Relaxed structures from a DFT study of these cases:
- a Si dangling bond (backed by three Si) with B in place of the Si near the interface of SiO2 on Si0.75Ge0.25(001) strained to Si
- a Si dangling bond (backed by three Si) near the interface of SiO2 on Si0.75Ge0.25(001) strained to Si

They can include metastable forms and reference structures, such as a clean host or a free molecule. Learned potentials proposed many of the starting structures, and made any amorphous part.

A periodic cell (BGe20H5O69Si112, charge -2), relaxed in r2SCAN:
207
Lattice="10.8886 0 0 0 10.8886 0 0.5327 0.1803 30.2467" pbc="T T T"
O 2.868 8.173 0.146
O 8.331 2.732 0.256
Si 1.694 7.107 0.63
Si 1.281 1.226 0.696
Si 4.412 4.116 0.674
Si 4.027 9.256 0.652
Si 7.28 1.574 0.802
Si 8.99 8.916 0.805
Si 9.407 3.842 0.867
B 7.612 7.484 1.229
Si 5.797 8.113 1.837
Si 2.851 5.428 1.878
Si 8.273 5.692 1.887
Si 0.079 8.19 1.947
Si 2.864 10.894 1.955
Si 0.075 2.628 2.141
Si 5.706 2.779 2.075
Si 8.317 10.815 2.076
Si 4.297 6.818 3.214
Si 4.223 1.404 3.318
Si 1.537 4.058 3.318
Si 1.48 9.534 3.315
Si 7.06 4.21 3.351
Si 9.704 6.799 3.359
Si 6.88 9.518 3.377
Si 9.641 1.272 3.475
Si 2.916 8.177 4.609
Si 2.904 2.757 4.704
Si 8.347 2.772 4.725
Ge 0.167 5.405 4.739
Ge 5.571 5.457 4.728
Si 8.328 8.189 4.677
Ge 0.147 10.82 4.817
Ge 5.535 10.904 4.756
Ge 1.543 1.392 6.14
Ge 6.962 1.424 6.133
Si 4.224 4.085 6.142
Ge 1.581 6.833 6.097
Ge 6.985 6.853 6.134
Si 4.177 9.506 6.119
Si 9.692 4.052 6.159
Si 9.63 9.473 6.171
Si 0.146 2.724 7.541
Si 5.583 2.757 7.523
Si 8.332 5.424 7.498
Si 2.897 5.452 7.52
Si 0.151 8.153 7.497
Si 5.564 8.196 7.504
Si 2.872 10.869 7.515
Si 8.317 10.896 7.513
Si 4.213 1.384 8.848
Si 9.656 1.371 8.896
Si 1.54 4.07 8.872
Si 6.98 4.08 8.878
Si 4.227 6.835 8.89
Si 9.679 6.795 8.851
Si 1.504 9.508 8.867
Si 6.943 9.538 8.865
Si 2.907 2.739 10.248
Si 8.321 8.165 10.192
Ge 5.548 10.909 10.25
Si 8.321 2.746 10.276
Ge 5.596 5.437 10.268
Ge 11.024 5.403 10.25
Si 2.873 8.198 10.259
Ge 11.01 10.851 10.274
Si 9.614 9.467 11.636
Ge 1.552 1.369 11.657
Ge 6.914 1.413 11.693
Si 4.24 4.067 11.677
Si 9.676 4.064 11.689
Ge 1.533 6.792 11.662
Ge 6.999 6.833 11.677
Si 4.185 9.568 11.667
Si 11.056 2.717 13.03
Si 10.95 8.104 13
Si 5.571 8.235 12.982
Si 8.248 10.814 12.98
Si 5.55 2.78 13.148
Si 2.931 5.426 13.054
Si 8.354 5.428 13.082
Si 2.876 10.902 13.118
Si 9.628 1.286 14.242
Si 1.435 9.432 14.307
Si 1.572 4.051 14.394
Si 4.281 6.886 14.361
Si 6.894 9.521 14.419
Si 4.195 1.418 14.55
Si 6.993 4.131 14.488
Si 9.66 6.797 14.489
Si 10.905 10.741 15.579
Si 8.387 2.647 15.69
Si 2.818 8.156 15.696
Ge 11.105 5.405 15.804
Ge 5.778 5.731 15.831
Si 8.277 8.207 15.8
Si 3.031 2.967 15.938
Ge 5.592 10.913 15.894
O 1.074 0.856 16.339
Si 10.087 3.614 16.972
Si 7.311 1.158 17.142
Si 4.215 4.598 17.072
Si 1.823 6.57 17.116
Si 3.975 9.606 17.093
Si 9.421 9.746 17.083
O 2.323 2.62 17.446
Si 0.815 2.002 17.451
Ge 6.944 7.168 17.503
O 3.038 5.603 17.653
O 8.381 10.902 17.652
H 3.05 10.528 17.812
O 5.024 3.977 18.349
H 9.661 3.985 18.335
O 1.109 7.203 18.443
O 10.001 8.966 18.416
O 6.813 2.005 18.454
Si 5.354 8.56 18.613
O 11.215 1.238 18.798
Si 6.326 3.404 19.104
O 7.557 4.468 19.16
O 9.593 6.421 19.215
Si 10.638 7.674 19.168
Si 8.01 6.026 19.393
O 5.957 9.849 19.469
O 4.762 7.541 19.775
Si 10.921 1.256 20.38
O 5.847 3.117 20.609
O 9.33 1.201 20.746
O 11.05 8.149 20.663
O 0.668 2.62 20.939
O 4.641 0.8 20.995
O 7.751 6.303 20.992
Si 5.643 10.423 20.954
O 0.692 10.79 20.999
O 3.258 2.988 21.242
Si 4.571 7.685 21.381
Si 4.715 2.352 21.461
Si 10.919 9.444 21.623
O 7.03 10.929 21.589
O 1.597 4.985 21.664
O 3.047 7.283 21.741
Si 1.791 3.365 21.821
O 4.934 9.218 21.788
Si 8.59 0.268 21.861
O 9.333 9.716 21.85
O 5.532 6.696 22.214
Si 7.018 6.106 22.432
Si 2.34 6.095 22.582
O 6.956 4.55 22.898
O 5.203 2.513 22.996
O 0.748 9.168 23.033
O 8.752 0.955 23.305
O 1.553 2.837 23.325
O 3.484 5.271 23.374
O 7.722 6.949 23.621
O 1.348 6.717 23.685
Si 6.182 3.483 23.857
H 1.968 3.273 24.079
Si 0.656 8.076 24.222
O 10.018 7.729 24.533
O 7.197 2.543 24.684
Si 8.097 1.198 24.762
O 5.297 4.314 24.925
Si 3.899 5.115 24.923
Si 8.578 7.197 24.979
O 7.197 10.783 25.156
O 2.684 4.229 25.546
O 1.365 8.648 25.531
O 4.061 6.563 25.602
O 9.322 1.452 25.779
O 8.709 5.788 25.778
O 7.938 8.351 25.923
O 5.426 8.838 25.996
Si 6.881 9.555 26.19
H 2.782 10.614 26.227
O 0.754 2.669 26.49
Si 4.542 7.66 26.706
Si 2.103 9.425 26.753
Si 2.043 3.564 26.89
Si 10.139 2.211 26.956
O 9.336 3.598 27.268
Si 8.998 5.194 27.272
O 3.225 8.375 27.32
O 3.198 2.642 27.523
O 5.384 4.168 27.684
O 6.953 10.209 27.665
O 5.421 6.845 27.799
O 1.683 4.771 27.879
O 10.262 6.029 27.869
O 1.014 9.882 27.852
O 5.408 1.464 27.995
O 10.292 1.116 28.142
O 7.662 5.449 28.138
Si 4.619 2.847 28.27
Si 6.07 5.474 28.396
Si 6.181 0.246 28.761
Si 0.612 5.548 28.819
Si 10.925 10.68 28.891
O 1.426 6.744 29.522
O 9.82 9.65 29.467
O 5.12 10.196 29.534
O 7.243 0.963 29.725
O 4.396 3.163 29.838
O 10.884 4.486 29.846
H 2.337 2.266 29.873
O 5.786 5.378 29.982
O 0.883 0.29 30.166

A periodic cell (BGe20H5O69Si112, charge -1, net moment 1 μB), relaxed in r2SCAN:
207
Lattice="10.8886 0 0 0 10.8886 0 0.5327 0.1803 30.2467" pbc="T T T"
O 2.869 8.172 0.165
O 8.332 2.732 0.271
Si 1.69 7.102 0.619
Si 4.03 9.264 0.638
Si 1.272 1.218 0.683
Si 4.413 4.117 0.659
Si 7.279 1.564 0.789
Si 9.416 3.847 0.85
Si 8.996 8.922 0.783
B 7.59 7.463 1.165
Si 5.785 8.116 1.836
Si 2.848 5.425 1.871
Si 8.274 5.683 1.886
Si 0.082 8.189 1.947
Si 2.86 10.893 1.951
Si 0.074 2.631 2.137
Si 5.703 2.773 2.064
Si 8.318 10.812 2.078
Si 4.292 6.809 3.212
Si 4.224 1.398 3.313
Si 1.529 4.065 3.315
Si 7.048 4.204 3.346
Si 1.478 9.536 3.315
Si 9.714 6.792 3.367
Si 6.87 9.53 3.386
Si 9.644 1.273 3.472
Si 2.913 8.174 4.611
Si 2.9 2.755 4.702
Si 8.342 2.77 4.725
Ge 0.165 5.405 4.748
Ge 5.565 5.451 4.722
Si 8.327 8.19 4.691
Ge 0.148 10.822 4.815
Ge 5.529 10.904 4.763
Ge 1.54 1.39 6.137
Ge 6.96 1.419 6.133
Si 4.222 4.082 6.138
Ge 1.577 6.833 6.098
Ge 6.975 6.843 6.129
Si 4.174 9.503 6.121
Si 9.687 4.051 6.159
Si 9.634 9.479 6.172
Si 0.146 2.721 7.543
Si 5.58 2.756 7.526
Si 2.896 5.448 7.523
Si 8.329 5.426 7.502
Si 0.15 8.154 7.504
Si 5.566 8.194 7.508
Si 2.867 10.87 7.518
Si 8.315 10.894 7.519
Si 4.212 1.382 8.851
Si 9.657 1.368 8.904
Si 1.536 4.07 8.876
Si 6.974 4.082 8.885
Si 4.229 6.831 8.896
Si 9.68 6.792 8.858
Si 1.501 9.511 8.875
Si 6.939 9.539 8.872
Si 8.319 8.164 10.199
Si 2.906 2.739 10.254
Si 8.32 2.745 10.282
Ge 5.595 5.437 10.277
Ge 11.025 5.403 10.257
Si 2.872 8.198 10.265
Ge 5.546 10.908 10.256
Ge 11.014 10.855 10.283
Si 9.615 9.469 11.636
Ge 1.554 1.37 11.666
Ge 6.911 1.412 11.695
Si 4.24 4.067 11.683
Si 9.677 4.064 11.694
Ge 1.533 6.79 11.665
Ge 6.999 6.832 11.682
Si 4.187 9.566 11.673
Si 11.059 2.716 13.039
Si 10.955 8.101 13.003
Si 5.575 8.233 12.99
Si 8.244 10.819 12.983
Si 2.93 5.428 13.062
Si 8.353 5.431 13.088
Si 2.876 10.903 13.126
Si 5.553 2.779 13.155
Si 9.627 1.286 14.248
Si 1.436 9.431 14.313
Si 1.572 4.053 14.404
Si 4.284 6.885 14.368
Si 6.896 9.523 14.426
Si 6.994 4.133 14.497
Si 9.663 6.797 14.496
Si 4.199 1.418 14.558
Si 10.91 10.746 15.588
Si 8.389 2.648 15.699
Si 2.819 8.156 15.702
Ge 11.107 5.407 15.815
Ge 5.783 5.735 15.841
Si 8.281 8.209 15.807
Si 3.035 2.968 15.946
Ge 5.595 10.914 15.903
O 1.081 0.871 16.326
Si 10.09 3.614 16.981
Si 4.219 4.598 17.08
Si 1.826 6.571 17.125
Si 3.974 9.609 17.097
Si 9.428 9.748 17.093
Si 7.313 1.158 17.151
Si 0.82 2.001 17.457
O 2.328 2.62 17.451
Ge 6.948 7.172 17.51
O 3.041 5.603 17.655
O 8.384 10.902 17.654
H 3.046 10.535 17.805
H 9.661 3.987 18.342
O 5.029 3.975 18.352
O 1.113 7.207 18.447
O 10.006 8.965 18.42
O 6.815 2.005 18.459
Si 5.354 8.565 18.619
O 11.215 1.221 18.79
Si 6.329 3.404 19.113
O 7.56 4.469 19.156
O 9.598 6.421 19.213
Si 10.642 7.675 19.178
Si 8.016 6.024 19.397
O 5.957 9.855 19.466
O 4.766 7.541 19.773
Si 10.925 1.252 20.376
O 5.85 3.121 20.615
O 9.335 1.2 20.741
O 11.051 8.15 20.67
O 0.675 2.622 20.916
O 4.645 0.803 20.995
O 7.751 6.306 20.99
Si 5.645 10.426 20.955
O 0.697 10.79 21.001
O 3.261 2.991 21.246
Si 4.572 7.686 21.381
Si 4.716 2.354 21.466
Si 10.923 9.446 21.631
O 7.034 10.93 21.586
O 1.597 4.989 21.653
O 3.047 7.287 21.737
Si 1.788 3.368 21.811
O 4.938 9.219 21.785
Si 8.594 0.271 21.86
O 9.338 9.72 21.857
O 5.532 6.696 22.211
Si 7.017 6.106 22.43
Si 2.34 6.095 22.574
O 6.959 4.551 22.897
O 5.207 2.513 23.001
O 0.752 9.168 23.041
O 8.752 0.965 23.301
O 1.532 2.841 23.312
O 3.486 5.272 23.366
O 7.721 6.952 23.617
O 1.352 6.714 23.683
Si 6.185 3.486 23.857
H 1.954 3.27 24.066
Si 0.658 8.07 24.222
O 10.021 7.72 24.535
O 7.198 2.549 24.691
Si 8.096 1.202 24.756
O 5.3 4.321 24.925
Si 3.899 5.116 24.914
Si 8.578 7.196 24.973
O 7.196 10.786 25.15
O 2.687 4.224 25.536
O 1.362 8.637 25.539
O 4.053 6.561 25.604
O 9.319 1.448 25.781
O 8.701 5.787 25.778
O 7.941 8.351 25.919
O 5.426 8.837 25.986
Si 6.881 9.554 26.175
H 2.776 10.616 26.218
O 0.753 2.669 26.489
Si 4.541 7.661 26.698
Si 2.106 9.423 26.747
Si 10.137 2.212 26.949
Si 2.044 3.564 26.877
O 9.336 3.598 27.273
Si 8.993 5.193 27.266
O 3.232 8.382 27.324
O 3.194 2.642 27.523
O 5.382 4.171 27.684
O 6.951 10.203 27.657
O 5.423 6.851 27.796
O 1.688 4.776 27.867
O 10.256 6.03 27.871
O 1.023 9.882 27.858
O 5.412 1.471 27.992
O 10.293 1.12 28.144
O 7.663 5.448 28.145
Si 4.616 2.85 28.261
Si 6.07 5.48 28.387
Si 6.182 0.247 28.743
Si 0.615 5.547 28.801
Si 10.925 10.681 28.879
O 1.419 6.747 29.516
O 9.815 9.647 29.455
O 5.119 10.202 29.528
O 7.25 0.95 29.717
O 4.391 3.161 29.835
O 10.897 4.483 29.838
H 2.327 2.247 29.852
O 5.784 5.385 29.979
O 0.86 0.278 30.179

A periodic cell (BGe20H5O69Si112, charge +1, net moment 1 μB), relaxed in r2SCAN:
207
Lattice="10.8886 0 0 0 10.8886 0 0.5327 0.1803 30.2467" pbc="T T T"
O 2.888 8.179 0.173
O 8.335 2.757 0.28
Si 1.257 1.208 0.643
Si 4.415 4.123 0.62
Si 1.698 7.105 0.582
Si 4.028 9.295 0.608
Si 7.282 1.573 0.754
Si 9.441 3.854 0.827
Si 9.039 8.969 0.762
B 7.572 7.457 1.204
Si 5.745 8.111 1.849
Si 2.845 5.422 1.853
Si 8.263 5.655 1.912
Si 0.099 8.197 1.94
Si 2.852 10.899 1.936
Si 5.693 2.767 2.04
Si 0.085 2.632 2.12
Si 8.327 10.829 2.076
Si 4.271 6.787 3.211
Si 4.224 1.391 3.29
Si 1.529 4.067 3.295
Si 7.02 4.179 3.345
Si 1.487 9.543 3.306
Si 9.721 6.82 3.37
Si 6.902 9.53 3.387
Si 9.657 1.284 3.462
Si 2.906 8.164 4.619
Si 2.898 2.75 4.695
Si 8.334 2.762 4.731
Ge 0.154 5.391 4.743
Ge 5.558 5.447 4.729
Si 8.337 8.195 4.727
Ge 0.152 10.823 4.814
Ge 5.515 10.888 4.756
Ge 1.541 1.389 6.131
Ge 6.955 1.399 6.122
Si 4.215 4.074 6.13
Ge 1.561 6.826 6.091
Ge 6.968 6.833 6.131
Si 4.17 9.489 6.119
Si 9.676 4.046 6.156
Si 9.647 9.489 6.183
Si 0.144 2.718 7.548
Si 5.575 2.745 7.526
Si 2.887 5.439 7.526
Si 8.326 5.421 7.514
Si 0.152 8.149 7.519
Si 5.562 8.188 7.52
Si 2.867 10.866 7.523
Si 8.312 10.892 7.534
Si 4.21 1.376 8.853
Si 9.655 1.368 8.906
Si 1.532 4.064 8.878
Si 6.97 4.072 8.883
Si 4.221 6.823 8.895
Si 9.677 6.787 8.863
Si 1.504 9.507 8.879
Si 6.936 9.533 8.877
Si 8.315 8.156 10.211
Si 2.902 2.732 10.266
Si 8.317 2.741 10.296
Ge 5.59 5.429 10.284
Ge 11.025 5.4 10.27
Si 2.871 8.191 10.279
Ge 5.545 10.905 10.268
Ge 11.014 10.853 10.291
Si 9.613 9.466 11.639
Ge 1.551 1.365 11.672
Ge 6.906 1.411 11.702
Si 4.236 4.062 11.688
Si 9.673 4.061 11.7
Ge 1.531 6.785 11.674
Ge 6.994 6.825 11.687
Si 4.185 9.562 11.679
Si 10.951 8.099 13.014
Si 5.573 8.228 13.003
Si 8.24 10.815 12.99
Si 11.056 2.712 13.053
Si 2.929 5.424 13.075
Si 8.35 5.427 13.101
Si 2.874 10.899 13.138
Si 5.551 2.778 13.169
Si 9.619 1.284 14.252
Si 1.435 9.427 14.319
Si 1.57 4.05 14.413
Si 4.281 6.881 14.379
Si 6.896 9.52 14.433
Si 6.99 4.133 14.509
Si 9.661 6.795 14.504
Si 4.197 1.415 14.564
Si 10.909 10.747 15.595
Si 8.389 2.647 15.71
Si 2.818 8.155 15.711
Ge 11.106 5.405 15.825
Si 8.283 8.211 15.817
Ge 5.783 5.739 15.855
Ge 5.594 10.912 15.91
Si 3.036 2.967 15.959
O 1.079 0.892 16.299
Si 10.09 3.614 16.992
Si 4.219 4.598 17.095
Si 1.824 6.574 17.139
Si 3.971 9.612 17.102
Si 9.431 9.751 17.108
Si 7.31 1.159 17.162
Si 0.819 1.997 17.461
O 2.328 2.617 17.454
Ge 6.951 7.176 17.517
O 3.039 5.604 17.656
O 8.381 10.902 17.653
H 3.036 10.543 17.792
H 9.656 3.993 18.348
O 5.031 3.975 18.357
O 10.007 8.964 18.425
O 6.81 2.007 18.46
O 1.111 7.213 18.452
Si 5.355 8.573 18.627
O 11.207 1.195 18.772
Si 6.332 3.406 19.123
O 7.563 4.471 19.145
O 9.599 6.421 19.209
Si 10.642 7.676 19.192
Si 8.021 6.02 19.401
O 5.954 9.868 19.459
O 4.769 7.543 19.769
Si 10.926 1.249 20.365
O 5.858 3.126 20.623
O 9.336 1.203 20.729
O 11.047 8.151 20.681
O 0.682 2.628 20.872
O 4.642 0.811 20.991
O 7.745 6.308 20.986
Si 5.644 10.436 20.954
O 0.701 10.792 20.997
O 3.263 3.005 21.229
Si 4.569 7.693 21.379
Si 4.712 2.36 21.465
O 1.592 4.996 21.631
Si 10.924 9.455 21.635
O 7.035 10.937 21.58
O 3.042 7.296 21.724
Si 1.784 3.375 21.782
O 4.937 9.225 21.777
Si 8.594 0.28 21.852
O 9.34 9.731 21.863
O 5.527 6.702 22.209
Si 7.01 6.11 22.425
Si 2.334 6.1 22.553
O 6.954 4.557 22.898
O 5.194 2.521 23.003
O 0.752 9.177 23.046
O 8.749 0.986 23.291
O 1.518 2.841 23.28
O 3.483 5.278 23.347
O 7.72 6.957 23.609
O 1.351 6.713 23.672
Si 6.176 3.493 23.853
H 1.948 3.266 24.03
Si 0.659 8.067 24.213
O 10.026 7.716 24.541
Si 8.088 1.215 24.74
O 7.187 2.558 24.697
O 5.293 4.331 24.924
Si 3.894 5.127 24.891
Si 8.577 7.198 24.958
O 7.195 10.792 25.139
O 2.68 4.236 25.521
O 1.361 8.624 25.541
O 4.044 6.567 25.599
O 9.305 1.454 25.781
O 8.691 5.788 25.772
O 7.939 8.348 25.915
O 5.424 8.846 25.974
Si 6.883 9.554 26.146
H 2.763 10.627 26.207
O 0.749 2.672 26.482
Si 4.539 7.671 26.678
Si 2.109 9.423 26.727
Si 2.043 3.567 26.848
Si 10.131 2.22 26.931
O 9.342 3.608 27.289
Si 8.99 5.201 27.252
O 3.24 8.398 27.326
O 3.193 2.648 27.506
O 6.958 10.198 27.643
O 5.393 4.18 27.679
O 5.422 6.866 27.79
O 1.691 4.771 27.861
O 10.25 6.044 27.87
O 1.029 9.878 27.859
O 5.421 1.484 27.983
O 10.291 1.129 28.141
Si 4.615 2.861 28.232
O 7.673 5.467 28.159
Si 6.074 5.495 28.363
Si 6.199 0.258 28.705
Si 0.624 5.562 28.767
Si 10.922 10.685 28.846
O 9.803 9.64 29.433
O 1.427 6.768 29.489
O 5.142 10.223 29.524
O 7.273 0.952 29.691
H 2.316 2.215 29.798
O 4.383 3.168 29.815
O 10.918 4.525 29.849
O 5.79 5.402 29.968
O 0.821 0.262 30.188

A periodic cell (BGe20H5O69Si112, charge +1, net moment 1 μB), relaxed in r2SCAN:
207
Lattice="10.8886 0 0 0 10.8886 0 0.5327 0.1803 30.2467" pbc="T T T"
O 2.773 8.207 0.106
O 8.274 2.671 0.2
Si 1.636 7.124 0.596
Si 3.929 9.286 0.575
Si 1.335 1.29 0.692
Si 9.289 9.26 0.717
Si 7.243 1.531 0.797
Si 9.324 3.796 0.8
Si 4.433 4.178 0.819
B 6.389 6.289 0.968
Si 5.573 7.993 1.767
Si 2.777 5.459 1.887
Si 8.036 5.461 1.896
Si 0.067 8.174 1.968
Si 2.817 10.869 1.971
Si 10.892 2.615 2.097
Si 5.669 2.703 2.116
Si 8.3 10.842 2.115
Si 9.536 6.766 3.25
Si 4.17 1.339 3.338
Si 1.462 4.03 3.288
Si 4.173 6.765 3.299
Si 6.85 9.394 3.269
Si 1.453 9.512 3.354
Si 9.633 1.276 3.513
Si 6.963 4.057 3.487
Si 2.837 2.725 4.702
Ge 10.924 5.383 4.659
Si 2.833 8.149 4.686
Si 8.26 8.138 4.683
Ge 5.505 10.784 4.696
Si 8.309 2.686 4.82
Ge 5.498 5.41 4.767
Ge 0.117 10.796 4.833
Ge 6.891 1.306 6.136
Ge 1.456 6.774 6.08
Ge 6.92 6.809 6.146
Si 4.142 9.467 6.138
Ge 1.497 1.366 6.155
Si 4.145 4.037 6.156
Si 9.643 4.036 6.174
Si 9.579 9.443 6.157
Si 5.522 2.693 7.511
Si 2.808 5.409 7.516
Si 8.281 5.399 7.516
Si 10.969 8.119 7.505
Si 5.52 8.159 7.528
Si 2.833 10.848 7.524
Si 8.265 10.834 7.534
Si 10.994 2.701 7.553
Si 4.167 1.349 8.87
Si 9.608 1.336 8.896
Si 1.486 4.036 8.897
Si 6.922 4.033 8.869
Si 4.161 6.792 8.884
Si 9.628 6.762 8.874
Si 1.455 9.478 8.861
Si 6.893 9.496 8.896
Si 8.275 8.13 10.218
Si 2.863 2.71 10.267
Si 8.275 2.713 10.277
Ge 5.541 5.397 10.258
Ge 10.979 5.378 10.268
Si 2.824 8.17 10.259
Ge 10.974 10.829 10.273
Ge 5.507 10.88 10.268
Si 9.578 9.447 11.636
Ge 1.509 1.34 11.667
Ge 6.873 1.39 11.697
Si 4.199 4.041 11.686
Si 9.629 4.034 11.693
Ge 1.493 6.768 11.667
Ge 6.946 6.792 11.678
Si 4.141 9.536 11.672
Si 11.018 2.694 13.037
Si 10.92 8.083 13.001
Si 5.536 8.207 12.985
Si 8.209 10.801 12.979
Si 2.896 5.412 13.059
Si 8.311 5.404 13.086
Si 2.839 10.878 13.124
Si 5.522 2.761 13.155
Si 9.588 1.268 14.247
Si 1.402 9.409 14.312
Si 1.538 4.037 14.394
Si 4.252 6.864 14.369
Si 6.861 9.504 14.417
Si 4.168 1.397 14.547
Si 6.958 4.115 14.504
Si 9.627 6.778 14.487
Si 10.883 10.736 15.584
Si 8.36 2.635 15.7
Si 2.793 8.142 15.698
Ge 11.077 5.395 15.806
Ge 5.758 5.728 15.844
Si 8.259 8.203 15.794
Si 3.019 2.961 15.926
Ge 5.566 10.901 15.896
O 1.06 0.871 16.295
Si 10.067 3.602 16.974
Si 4.197 4.586 17.08
Si 1.801 6.558 17.118
Si 3.941 9.603 17.089
Si 9.403 9.743 17.089
Si 7.283 1.149 17.154
Si 0.808 1.997 17.435
O 2.315 2.614 17.426
Ge 6.928 7.176 17.497
O 3.012 5.585 17.645
O 8.355 10.891 17.646
H 3.008 10.532 17.786
O 5.003 3.959 18.348
H 9.646 3.975 18.336
O 1.094 7.203 18.435
O 9.983 8.958 18.41
O 6.79 1.998 18.46
Si 5.339 8.576 18.604
O 0.335 1.223 18.773
Si 6.318 3.408 19.103
O 7.547 4.474 19.113
O 9.584 6.415 19.195
Si 10.624 7.67 19.167
Si 8.003 6.023 19.375
O 5.948 9.872 19.437
O 4.763 7.554 19.765
Si 10.945 1.255 20.359
O 5.872 3.161 20.623
O 9.352 1.207 20.712
O 11.032 8.147 20.659
O 0.704 2.614 20.918
Si 5.654 10.448 20.928
O 4.672 0.836 20.98
O 7.736 6.302 20.969
O 0.713 10.787 20.974
O 3.288 3.002 21.272
Si 4.569 7.723 21.369
Si 4.748 2.375 21.471
Si 10.933 9.453 21.607
O 7.051 10.927 21.558
O 1.643 4.987 21.656
O 3.048 7.314 21.731
Si 8.606 0.288 21.83
Si 1.809 3.367 21.814
O 4.927 9.257 21.763
O 9.356 9.743 21.872
O 5.539 6.757 22.217
Si 7.019 6.16 22.418
Si 2.365 6.11 22.563
O 5.248 2.53 23.008
O 6.941 4.627 22.95
O 0.78 9.172 23.011
O 8.749 1.018 23.26
O 1.545 2.863 23.327
O 3.537 5.352 23.395
O 7.755 7.037 23.574
O 1.34 6.697 23.658
Si 6.193 3.52 23.873
H 1.93 3.34 24.068
Si 0.694 8.075 24.183
O 10.065 7.764 24.571
Si 8.14 1.275 24.72
O 7.238 2.615 24.709
Si 3.944 5.178 24.934
Si 8.593 7.275 24.932
O 5.282 4.284 24.984
O 7.248 10.868 25.17
O 1.472 8.618 25.475
O 2.675 4.394 25.586
O 9.398 1.538 25.711
O 4.205 6.577 25.691
O 8.646 5.862 25.754
O 7.977 8.423 25.909
O 5.474 8.893 25.995
H 2.939 10.61 26.047
Si 6.923 9.626 26.158
O 0.831 2.763 26.479
Si 2.213 9.473 26.619
Si 4.614 7.733 26.739
Si 10.192 2.325 26.866
Si 2.11 3.655 26.9
O 9.362 3.692 27.216
Si 9.057 5.29 27.204
O 3.285 8.446 27.327
O 3.344 2.798 27.505
O 10.364 6.094 27.738
O 1.107 10.044 27.659
O 6.942 10.253 27.66
O 5.581 4.333 27.844
O 5.493 6.997 27.94
O 1.734 4.743 28.02
O 10.345 1.267 28.091
O 5.5 1.603 28.098
O 7.827 5.635 28.233
Si 4.732 3.003 28.289
Si 6.246 5.668 28.459
Si 6.163 0.264 28.749
Si 11.083 10.849 28.712
Si 0.596 5.58 28.79
O 9.997 9.829 29.373
O 1.354 6.795 29.519
O 5.043 10.233 29.486
O 7.233 0.814 29.808
O 4.474 3.412 29.842
O 10.733 4.605 29.827
O 1.088 0.404 29.975
H 2.52 2.437 30.044
O 6.11 5.625 30.216
